DFT results

[r²SCAN] La3MnAlS7 (P6_3), absolute temperature 300 K: third- to second-order force ratio F_3/F_2 in percent at classical thermal displacements = 18, percent 4-phonon contribution to τ⁻¹ of heat-carrying phonons = 5, percentage contribution of tunneling to thermal conductivity = 14